Calculated properties

We ran DFT (PBEsol) on Si1 Sn1 (P4_122) and found that its formation enthalpy is 0.15 eV/atom.